Relaxed structures from a DFT study of these cases:
- C on O's site with added H near the interface of amorphous HfO2 on amorphous InGaZnO4
- C on O's site near the interface of amorphous HfO2 on amorphous InGaZnO4

They can include metastable forms and reference structures, such as a clean host or a free molecule. Learned potentials proposed many of the starting structures, and made any amorphous part.

A periodic cell (CGa20HHf40In20O159Zn20, charge +2, net moment 1 μB), relaxed in r2SCAN:
261
Lattice="11 0 0 0 11 0 0 0 26.3517" pbc="T T T"
O 7.851 1.084 0.046
O 10.994 0.895 0.089
O 5.961 8.41 0.075
In 1.786 9.293 0.084
O 5.068 0.036 0.383
O 3.4 8.066 0.573
Ga 0.797 4.415 0.654
O 4.431 5.183 0.714
Zn 4.979 1.918 0.923
In 9.459 2.257 0.911
O 10.351 5.787 0.991
O 0.136 8.282 1.169
O 7.449 9.834 1.53
O 7.175 5.618 1.636
Zn 6.924 7.694 1.642
In 1.474 1.105 1.71
In 4.524 9.536 1.689
O 1.79 5.456 1.855
In 9.509 9.604 1.869
Zn 7.244 0.703 2.014
O 0.607 3.017 2.013
Zn 5.69 4.371 2.019
O 2.187 10.161 1.993
O 3.347 2.108 2.051
O 6.371 2.498 2.211
In 3.588 6.55 2.247
Ga 8.863 5.62 2.433
Ga 0.565 6.825 2.371
O 8.732 7.598 2.444
O 9.335 0.719 2.564
O 9.088 3.712 2.637
Zn 2.83 3.839 2.768
O 5.277 7.744 2.761
O 1.923 7.729 3.196
O 4.465 4.808 3.463
Zn 7.625 2.965 3.619
O 10.433 5.988 3.65
C 4.868 10.586 3.64
O 6.163 0.002 3.667
Zn 3.663 1.213 3.728
Ga 1.487 9.497 3.655
O 10.518 9.387 3.832
In 0.032 3.926 3.853
O 1.323 0.628 3.961
O 1.968 4.066 4.498
O 7.786 5.872 4.469
H 4.64 9.911 4.476
In 10.241 0.528 4.595
In 9.198 7.62 4.592
In 5.816 7.058 4.673
O 3.707 6.785 4.956
O 7.316 8.534 5.012
Ga 7.046 10.286 5.153
O 10.332 2.629 5.262
O 6.85 3.115 5.288
O 2.336 9.541 5.316
O 8.339 0.532 5.444
O 3.649 1.895 5.513
In 3.648 4.737 5.528
Ga 7.313 4.77 5.912
Ga 3.064 8.029 6.101
In 2.044 0.601 6.168
Zn 5.405 2.064 6.177
O 5.706 5.602 6.279
O 5.978 0.061 6.43
O 9.923 7.558 6.531
O 0.07 10.715 6.475
O 4.794 8.452 6.758
Zn 0.395 8.801 6.925
Ga 10.679 3.095 7.013
Ga 7.806 1.045 7.192
O 1.835 7.491 7.342
O 0.104 4.826 7.427
O 8.361 4.906 7.426
O 3.305 4.537 7.566
Ga 9.757 6.123 7.648
Ga 4.888 10.089 7.577
O 1.01 1.919 7.664
Zn 5.608 6.933 7.723
O 6.466 2.224 7.806
O 9.236 2.213 7.83
O 3.155 10.702 7.76
Zn 1.781 5.665 8.086
O 8.497 10.617 8.156
In 10.443 0.413 8.473
O 7.238 7.269 8.704
O 0.597 9.547 8.885
In 7.801 3.496 8.986
O 5.768 10.399 9.135
Zn 2.035 2.28 9.219
Ga 4.208 4.537 9.27
O 4.541 6.436 9.261
In 7.588 9.185 9.317
Ga 2.386 9.996 9.319
O 10.274 6.715 9.364
Zn 5.525 1.403 9.502
O 3.939 2.688 9.57
O 6.107 4.47 10.044
O 3.67 8.894 10
O 2.406 5.415 10.101
Ga 10.901 8.363 10.154
O 2.166 0.474 10.327
O 7.212 1.963 10.332
O 10.136 0.937 10.441
O 9.086 3.981 10.584
In 6.343 6.585 10.569
Ga 3.177 7.143 10.557
O 9.278 9.052 10.665
Ga 9.648 5.713 10.808
O 1.336 2.769 10.979
O 1.422 7.924 11.101
O 6.499 8.75 11.136
Ga 4.946 9.853 11.111
In 8.36 0.642 11.39
O 5.07 0.688 11.353
Zn 0.67 0.595 11.611
In 3.396 1.849 11.612
Ga 1.705 4.431 11.641
O 8.186 6.426 11.644
Zn 6.741 3.295 11.754
O 0.021 5.25 11.927
O 4.552 6.741 11.893
O 3.481 3.928 12.156
In 9.886 3.226 12.445
In 8.56 8.431 12.595
O 0.276 9.934 12.588
O 4.216 9.407 12.769
O 7.94 2.158 12.919
Ga 4.46 5.225 12.898
Ga 1.056 8.314 12.99
O 8.083 10.494 13.052
O 10.748 1.532 13.216
O 6.181 4.515 13.163
O 2.619 0.989 13.333
O 10.384 7.477 13.382
O 2.012 6.669 13.462
Zn 5.495 8.223 13.459
O 1.141 3.893 13.597
Zn 7.759 5.778 13.718
O 7.189 7.6 13.873
O 9.377 4.59 13.991
Zn 10.231 10.691 13.963
Hf 0.213 5.712 14.138
Zn 3.272 10.295 14.147
Hf 1.399 2.1 14.461
Hf 7.412 0.964 14.629
O 4.249 5.496 14.728
O 1.838 8.832 14.752
O 5.637 2.242 15.046
Hf 2.982 7.102 15.274
O 4.688 8.202 15.303
Hf 5.669 4.218 15.384
O 8.943 10.867 15.421
O 0.64 0.296 15.534
O 8.413 2.35 15.736
O 7.329 5.204 15.702
O 6.061 10.82 15.713
O 2.857 2.603 15.829
O 1.633 5.626 15.846
O 0.078 2.779 15.94
O 10.181 6.011 15.919
O 3.325 10.705 16.055
Hf 9.173 4.259 16.193
Hf 4.487 1.248 16.485
Hf 9.981 1.146 16.588
Hf 5.816 9.032 16.741
Hf 1.286 9.715 16.693
O 7.499 8.054 16.918
O 2.384 7.832 17.14
O 10.784 8.253 17.139
O 5.353 4.267 17.32
Hf 0.579 6.399 17.445
Hf 1.731 3.34 17.453
O 10.857 4.331 17.65
O 5.063 7.387 17.885
O 10.427 10.591 17.861
O 5.809 1.455 18.008
O 8.287 4.61 17.973
Hf 6.727 6.093 18.112
Hf 9.016 8.752 18.125
O 3.426 2.261 18.237
O 9.302 1.992 18.309
O 2.214 10.242 18.344
O 5.067 9.903 18.509
O 0.989 1.959 18.649
O 2.09 5.114 18.553
O 7.925 10.396 18.585
Hf 3.521 8.471 18.955
Hf 5.167 3.206 19.101
O 8.092 7.168 19.174
Hf 9.787 3.81 19.3
O 10.573 6.084 19.334
Hf 9.603 0.444 19.639
Hf 2.499 0.84 19.641
Hf 6.261 0.249 19.702
O 5.82 5.269 19.682
O 1.642 7.728 19.668
O 9.955 8.817 20
O 6.793 2.48 20.115
O 4.5 1.276 20.335
Hf 1.373 5.719 20.368
O 0.414 0.143 20.649
O 8.617 4.804 20.576
O 4.225 7.584 20.623
O 2.906 9.896 20.603
O 4.073 3.841 20.725
O 0.403 3.997 20.733
O 9.6 2.232 20.773
O 8.055 0.166 20.94
Hf 9.247 6.744 20.882
Hf 0.795 9.068 20.994
O 2.195 1.951 21.378
O 5.915 9.919 21.419
Hf 4.665 5.7 21.53
Hf 7.505 3.494 21.674
O 0.162 6.991 21.765
O 7.832 7.846 21.838
Hf 0.308 2.225 21.855
O 2.539 5.902 21.994
Hf 4.065 2.366 22.233
Hf 4.112 9.219 22.178
O 6.5 5.186 22.267
Hf 7.763 9.796 22.393
O 2.036 8.642 22.614
O 9.985 9.466 22.612
O 3.97 0.242 22.754
O 6.107 2.398 22.816
O 8.955 5.717 22.889
O 5.043 7.378 23.029
O 8.652 2.897 23.242
O 4.162 4.289 23.174
Hf 1.52 6.896 23.444
O 0.376 3.41 23.497
Hf 7.218 6.724 23.487
O 0.387 0.852 23.559
O 8.474 0.096 24.023
O 7.137 8.745 24.113
O 3.147 2.167 24.2
Hf 9.679 4.401 24.266
Hf 10.309 10.327 24.298
O 3.932 9.299 24.432
O 6.104 0.274 24.497
Hf 7.198 2.033 24.563
Hf 4.088 0.316 24.736
O 0.078 6.006 24.665
O 2.975 6.312 24.779
O 5.815 5.848 24.903
O 0.555 8.586 24.868
Hf 1.192 2.084 25.005
Hf 4.587 7.506 25.144
Hf 3.997 4.288 25.153
O 8.438 6.472 25.266
O 5.428 2.825 25.586
O 8.162 3.665 25.569
O 2.31 0.302 25.824
Hf 7.178 10.032 25.76
O 10.66 3.399 25.899
Hf 10.125 7.311 25.888
O 9.227 9.291 25.922
O 2.193 3.686 25.98
Zn 7.107 5.158 26.139

A periodic cell (CGa20HHf40In20O159Zn20, charge +3), relaxed in r2SCAN:
261
Lattice="11 0 0 0 11 0 0 0 26.3517" pbc="T T T"
O 7.863 1.062 0.084
O 6.072 8.28 0.065
In 1.898 9.261 0.105
O 5.027 0.034 0.478
O 4.353 5.432 0.583
Ga 0.808 4.349 0.651
In 9.574 2.159 0.873
O 10.366 5.679 0.941
O 3.439 8.02 0.908
Zn 5.207 1.891 1.059
O 0.165 8.157 1.163
Zn 6.92 7.266 1.542
In 4.979 9.363 1.642
Zn 3.478 4.099 1.652
O 7.313 9.869 1.662
In 1.806 1.119 1.789
O 7.155 5.286 1.757
O 0.583 2.818 1.881
O 1.779 5.317 1.942
In 9.483 9.483 1.858
O 1.817 10.124 2.046
Zn 7.457 0.723 2.061
O 3.517 2.263 2.165
Ga 8.945 5.451 2.298
Ga 0.533 6.713 2.318
O 8.714 7.471 2.31
O 9.487 0.586 2.498
O 6.505 2.275 2.471
In 3.583 6.614 2.593
O 9.175 3.572 2.659
O 5.438 7.694 2.84
Zn 6.197 4.106 3.088
O 4.47 10.737 3.261
O 1.789 7.542 3.355
O 4.412 4.719 3.468
O 10.381 5.894 3.598
Ga 1.434 9.302 3.632
In 0.206 3.88 3.718
C 5.411 0.317 3.817
O 10.504 9.326 3.844
Zn 2.963 2.523 4.022
O 1.371 1.039 4.081
H 5.217 1.351 4.116
Zn 8.328 2.623 4.184
In 10.355 0.466 4.547
In 9.208 7.596 4.539
O 7.708 6.058 4.593
O 1.95 4.019 4.747
Ga 6.965 10.521 4.78
O 3.779 6.89 4.869
In 5.924 7.341 4.853
O 7.457 8.803 4.888
O 6.756 3.385 5.047
O 8.307 0.785 5.186
O 10.194 2.745 5.163
O 2.383 9.596 5.181
In 3.664 4.888 5.577
O 3.689 1.97 5.694
Ga 7.273 4.902 5.968
Ga 3.082 8.12 6.044
In 2.111 0.592 6.125
Zn 5.435 2.235 6.21
O 6.094 0.146 6.337
O 5.654 5.701 6.33
O 0.102 10.692 6.414
O 9.934 7.532 6.493
O 4.875 8.498 6.634
Ga 10.696 3.119 6.935
Zn 0.368 8.778 6.929
Ga 7.815 0.997 7.119
O 1.88 7.508 7.26
O 8.373 4.909 7.428
O 0.113 4.825 7.452
Ga 4.986 10.159 7.458
O 1.016 1.925 7.589
O 3.324 4.615 7.595
Ga 9.774 6.128 7.643
O 9.263 2.191 7.739
O 6.565 2.289 7.723
O 3.204 10.604 7.667
Zn 5.57 7.004 7.791
O 8.57 10.573 8.005
Zn 1.777 5.694 8.112
In 10.48 0.431 8.425
O 7.251 7.295 8.68
O 0.631 9.544 8.843
In 7.861 3.482 8.975
O 5.841 10.447 9.018
Zn 2.052 2.315 9.147
Ga 4.23 4.561 9.295
O 4.557 6.468 9.308
In 7.625 9.217 9.267
Ga 2.435 9.993 9.27
O 10.307 6.734 9.352
Zn 5.542 1.413 9.468
O 3.97 2.694 9.513
O 6.136 4.483 10.037
O 3.703 8.914 10.01
O 2.421 5.441 10.111
Ga 10.927 8.395 10.148
O 2.165 0.492 10.233
O 7.227 1.954 10.292
O 10.142 0.935 10.391
O 9.111 3.989 10.575
In 6.38 6.607 10.577
Ga 3.197 7.163 10.597
O 9.294 9.08 10.636
Ga 9.681 5.723 10.797
O 1.382 2.778 10.929
O 1.442 7.941 11.096
O 6.522 8.784 11.085
Ga 4.96 9.847 11.141
O 5.062 0.678 11.292
In 8.382 0.646 11.376
Zn 0.686 0.608 11.562
In 3.396 1.851 11.56
Ga 1.726 4.43 11.639
O 8.222 6.447 11.629
Zn 6.759 3.311 11.729
O 0.037 5.244 11.926
O 4.585 6.759 11.918
O 3.525 3.934 12.108
In 9.883 3.235 12.453
In 8.588 8.444 12.582
O 0.297 9.939 12.551
O 4.251 9.414 12.798
O 7.95 2.161 12.891
Ga 4.488 5.222 12.896
Ga 1.073 8.32 12.99
O 8.075 10.497 13.028
O 10.781 1.541 13.178
O 6.21 4.517 13.164
O 2.633 0.994 13.294
O 10.405 7.482 13.381
O 2.03 6.672 13.454
Zn 5.515 8.218 13.495
O 1.183 3.896 13.582
Zn 7.78 5.785 13.736
O 7.221 7.607 13.859
Zn 10.283 10.705 13.945
O 9.393 4.592 13.993
Hf 0.233 5.708 14.134
Zn 3.279 10.314 14.147
Hf 1.433 2.102 14.452
Hf 7.43 0.944 14.616
O 4.263 5.479 14.726
O 1.856 8.83 14.749
O 5.657 2.223 15.046
Hf 2.999 7.093 15.273
O 4.713 8.183 15.329
Hf 5.686 4.201 15.379
O 8.977 10.859 15.384
O 0.671 0.29 15.511
O 8.435 2.338 15.715
O 7.343 5.194 15.714
O 6.1 10.801 15.727
O 2.881 2.589 15.835
O 1.647 5.62 15.835
O 0.099 2.774 15.926
O 10.196 5.988 15.923
O 3.35 10.708 16.049
Hf 9.19 4.239 16.2
Hf 4.523 1.231 16.495
Hf 10.006 1.132 16.567
Hf 1.293 9.699 16.691
Hf 5.849 9.012 16.761
O 7.512 7.986 16.935
O 2.397 7.813 17.143
O 10.801 8.226 17.141
O 5.377 4.241 17.317
Hf 0.59 6.374 17.441
Hf 1.755 3.314 17.462
O 10.873 4.3 17.667
O 10.462 10.564 17.825
O 5.077 7.361 17.903
O 5.851 1.43 18.031
O 8.3 4.579 17.986
Hf 6.746 6.073 18.1
Hf 9.034 8.704 18.138
O 3.463 2.227 18.249
O 9.314 1.955 18.291
O 2.254 10.205 18.331
O 5.087 9.872 18.517
O 1.021 1.916 18.629
O 2.102 5.106 18.56
O 7.943 10.347 18.555
Hf 3.53 8.443 18.958
Hf 5.215 3.171 19.095
O 8.088 7.141 19.205
Hf 9.791 3.759 19.306
O 10.567 6.091 19.336
Hf 9.652 0.398 19.618
Hf 2.529 0.793 19.631
Hf 6.301 0.202 19.714
O 5.834 5.229 19.684
O 1.661 7.723 19.698
O 9.956 8.836 20.012
O 6.813 2.489 20.175
O 4.536 1.202 20.378
Hf 1.35 5.714 20.357
O 0.487 0.108 20.601
O 8.646 4.768 20.605
O 2.954 9.859 20.593
O 9.684 2.16 20.739
O 4.112 3.769 20.719
O 0.426 3.972 20.712
O 4.279 7.551 20.661
O 8.089 0.142 20.907
Hf 9.217 6.715 20.915
Hf 0.8 9.071 21.027
O 2.247 1.908 21.377
O 5.96 9.894 21.421
Hf 4.638 5.622 21.475
Hf 7.448 3.574 21.719
Hf 0.354 2.203 21.837
O 0.138 6.983 21.782
O 7.827 7.814 21.886
O 2.533 5.897 21.977
Hf 4.173 9.162 22.143
Hf 4.098 2.251 22.239
O 6.435 5.256 22.299
Hf 7.888 9.767 22.376
O 2.073 8.635 22.633
O 10.014 9.539 22.618
O 3.977 0.09 22.889
O 6.114 2.394 22.893
O 8.871 5.694 22.931
O 4.125 4.229 23.102
O 8.665 2.895 23.197
O 4.995 7.536 23.285
Hf 1.503 6.9 23.418
O 0.553 0.797 23.475
O 0.371 3.393 23.481
Hf 7.171 6.761 23.622
O 8.467 0.148 24.046
O 7.272 8.806 24.133
O 3.239 2.14 24.252
Hf 9.649 4.404 24.273
Hf 10.357 10.419 24.391
Hf 7.292 1.97 24.54
O 6.054 0.286 24.604
O 0.038 6.029 24.633
O 2.893 6.201 24.756
Hf 4.044 0.24 24.883
O 5.778 5.75 24.919
O 0.531 8.65 24.913
Hf 1.157 2.065 24.975
Hf 3.993 4.222 25.037
O 3.623 9.243 24.97
O 8.393 6.479 25.341
Hf 4.452 7.313 25.386
O 8.176 3.623 25.546
O 5.512 2.965 25.768
Hf 7.207 10.036 25.776
O 10.697 3.388 25.866
Hf 10.102 7.305 25.876
O 10.787 0.811 25.982
O 9.207 9.316 26.023
O 2.299 0.499 26.078
O 2.273 3.632 26.066
Zn 6.719 4.696 26.293

A periodic cell (CGa20HHf40In20O159Zn20, charge +1), relaxed in r2SCAN:
261
Lattice="11 0 0 0 11 0 0 0 26.3517" pbc="T T T"
O 7.837 1.115 0.076
O 5.997 8.443 0.084
In 1.747 9.325 0.123
O 5.051 0.124 0.493
Ga 0.745 4.426 0.613
O 4.396 5.331 0.628
O 3.393 8.137 0.599
Zn 4.641 2.032 0.916
In 9.425 2.244 0.91
O 10.287 5.768 0.978
O 0.11 8.244 1.181
O 7.518 9.907 1.549
O 7.132 5.65 1.627
Zn 6.898 7.755 1.696
Zn 6.729 0.686 1.765
O 1.751 5.465 1.799
In 4.437 9.567 1.813
In 1.172 1.076 1.881
Zn 5.597 4.458 1.945
In 9.546 9.61 1.906
O 0.468 3.064 1.978
O 3.093 2.111 2.07
O 6.188 2.58 2.096
O 1.949 10.17 2.058
In 3.542 6.551 2.266
Ga 0.517 6.786 2.374
O 9.981 0.67 2.458
Ga 8.783 5.62 2.474
O 8.705 7.619 2.462
O 8.957 3.671 2.644
Zn 2.682 3.845 2.789
O 5.265 7.655 2.789
O 1.893 7.678 3.21
O 4.352 4.765 3.406
Zn 7.39 2.948 3.523
O 6.096 0.167 3.619
O 10.368 5.974 3.641
C 4.707 10.686 3.636
Ga 1.447 9.413 3.729
Zn 3.537 1.24 3.796
In 10.893 3.906 3.851
O 10.498 9.34 3.92
O 1.391 0.677 4.147
O 1.815 4.138 4.496
O 7.772 5.873 4.458
H 4.579 9.98 4.467
In 9.145 7.643 4.615
In 10.278 0.502 4.665
In 5.754 7.056 4.718
O 3.655 6.675 5.025
O 7.254 8.561 4.994
Ga 6.968 10.332 4.987
O 10.3 2.607 5.295
O 6.87 3.094 5.283
O 8.338 0.482 5.387
O 2.188 9.42 5.434
In 3.58 4.577 5.53
O 3.621 2.182 5.567
Ga 7.321 4.755 5.891
In 2.059 0.663 6.214
Zn 5.41 2.058 6.15
Ga 3.03 7.929 6.158
O 5.715 5.567 6.284
O 5.982 0.062 6.387
O 9.936 7.56 6.534
O 0.068 10.747 6.541
O 4.774 8.414 6.749
Zn 0.432 8.816 6.894
Ga 10.668 3.095 7.028
Ga 7.801 1 7.137
O 8.372 4.894 7.409
O 0.095 4.816 7.468
O 1.831 7.474 7.46
Ga 4.91 10.07 7.524
O 3.293 4.531 7.605
Ga 9.76 6.125 7.646
O 1.013 1.945 7.698
Zn 5.607 6.892 7.72
O 3.189 10.727 7.746
O 6.478 2.188 7.793
O 9.226 2.188 7.824
Zn 1.771 5.638 8.126
O 8.496 10.617 8.165
In 10.433 0.418 8.502
O 7.242 7.249 8.697
O 0.61 9.562 8.899
In 7.803 3.47 8.958
O 5.767 10.367 9.1
Zn 2.051 2.301 9.236
Ga 4.218 4.527 9.276
O 4.545 6.432 9.273
In 7.592 9.168 9.295
Ga 2.401 10.002 9.3
O 10.269 6.712 9.37
Zn 5.537 1.372 9.473
O 3.959 2.675 9.589
O 6.118 4.465 10.033
O 3.664 8.889 10.004
O 2.423 5.396 10.144
Ga 10.913 8.359 10.14
O 2.187 0.472 10.326
O 7.205 1.959 10.33
O 10.129 0.957 10.469
O 9.068 3.975 10.579
In 6.351 6.576 10.565
Ga 3.177 7.135 10.557
O 9.285 9.053 10.656
Ga 9.653 5.699 10.805
O 1.348 2.754 11.004
O 1.42 7.906 11.105
O 6.511 8.742 11.127
Ga 4.949 9.829 11.105
O 5.095 0.657 11.337
In 8.337 0.626 11.383
Zn 0.686 0.604 11.608
In 3.43 1.828 11.612
O 8.194 6.42 11.645
Zn 6.759 3.303 11.739
Ga 1.725 4.413 11.673
O 0.02 5.221 11.93
O 4.563 6.737 11.898
O 3.508 3.9 12.179
In 9.888 3.21 12.428
In 8.568 8.426 12.584
O 0.298 9.941 12.589
O 4.227 9.396 12.773
O 7.948 2.15 12.916
Ga 4.478 5.217 12.897
Ga 1.066 8.314 12.986
O 8.095 10.487 13.057
O 10.772 1.541 13.23
O 6.199 4.511 13.16
O 2.649 0.988 13.342
O 10.394 7.475 13.374
O 2.019 6.67 13.465
Zn 5.506 8.212 13.464
O 1.179 3.905 13.608
Zn 7.774 5.772 13.711
O 7.204 7.596 13.87
O 9.393 4.578 13.988
Zn 10.248 10.699 13.957
Hf 0.221 5.709 14.134
Zn 3.29 10.289 14.153
Hf 1.426 2.105 14.461
Hf 7.431 0.963 14.632
O 4.264 5.499 14.726
O 1.848 8.832 14.755
O 5.657 2.243 15.051
Hf 2.989 7.102 15.276
O 4.697 8.202 15.308
Hf 5.68 4.219 15.385
O 8.97 10.874 15.419
O 0.667 0.303 15.538
O 8.434 2.352 15.735
O 7.342 5.202 15.691
O 6.083 10.822 15.717
O 2.88 2.608 15.835
O 1.644 5.626 15.849
O 0.103 2.788 15.939
O 10.191 6.014 15.914
O 3.352 10.704 16.06
Hf 9.184 4.262 16.19
Hf 4.506 1.253 16.493
Hf 10.007 1.154 16.587
Hf 5.82 9.037 16.749
Hf 1.294 9.715 16.698
O 7.505 8.063 16.922
O 2.39 7.833 17.143
O 10.79 8.256 17.14
O 5.368 4.267 17.32
Hf 0.586 6.403 17.445
Hf 1.746 3.349 17.455
O 10.867 4.337 17.65
O 5.069 7.391 17.889
O 10.442 10.594 17.855
O 5.823 1.457 18.016
O 8.295 4.615 17.966
Hf 6.731 6.098 18.119
Hf 9.024 8.756 18.134
O 3.44 2.269 18.243
O 9.314 1.995 18.306
O 2.229 10.245 18.342
O 5.08 9.905 18.518
O 1.002 1.96 18.634
O 2.097 5.13 18.556
O 7.938 10.402 18.59
Hf 3.525 8.481 18.969
Hf 5.181 3.207 19.11
O 8.098 7.172 19.178
Hf 9.796 3.811 19.299
O 10.577 6.102 19.329
Hf 9.62 0.446 19.638
Hf 2.515 0.84 19.644
Hf 6.276 0.247 19.724
O 5.824 5.276 19.68
O 1.644 7.749 19.682
O 9.957 8.845 20.005
O 6.802 2.481 20.129
O 4.513 1.274 20.341
Hf 1.378 5.742 20.372
O 0.44 0.152 20.628
O 8.614 4.798 20.563
O 4.236 7.589 20.628
O 2.93 9.907 20.608
O 4.088 3.842 20.729
O 0.41 4.016 20.717
O 9.618 2.237 20.771
O 8.076 0.18 20.944
Hf 9.253 6.732 20.886
Hf 0.793 9.092 21.022
O 2.212 1.966 21.361
O 5.949 9.923 21.427
Hf 4.663 5.706 21.54
Hf 7.512 3.499 21.689
Hf 0.327 2.238 21.85
O 0.159 7.005 21.769
O 7.862 7.852 21.834
O 2.537 5.922 21.997
Hf 4.068 2.362 22.246
Hf 4.149 9.221 22.193
O 6.5 5.185 22.261
Hf 7.843 9.8 22.399
O 2.052 8.659 22.622
O 10.025 9.512 22.625
O 3.999 0.243 22.769
O 6.101 2.407 22.833
O 8.951 5.698 22.87
O 5.062 7.379 23.034
O 4.149 4.302 23.166
O 8.638 2.885 23.257
O 0.434 0.859 23.496
O 0.366 3.419 23.484
Hf 7.211 6.736 23.48
Hf 1.515 6.923 23.457
O 8.491 0.096 24.048
O 7.165 8.756 24.097
O 3.149 2.154 24.191
Hf 9.673 4.396 24.262
O 3.99 9.293 24.431
Hf 10.345 10.39 24.359
O 6.119 0.281 24.564
Hf 7.159 2.063 24.597
O 0.079 5.999 24.669
Hf 4.1 0.306 24.758
O 2.97 6.347 24.766
O 5.826 5.866 24.885
O 0.559 8.589 24.878
Hf 1.192 2.056 24.999
Hf 3.96 4.327 25.137
O 8.437 6.485 25.235
Hf 4.596 7.51 25.204
O 5.361 2.849 25.602
O 8.133 3.69 25.56
O 2.322 0.276 25.806
Hf 7.237 10.01 25.756
O 10.632 3.361 25.878
O 2.164 3.707 25.946
Hf 10.118 7.309 25.888
O 9.241 9.28 25.921
Zn 7.117 5.202 26.139
O 10.929 0.818 26.21
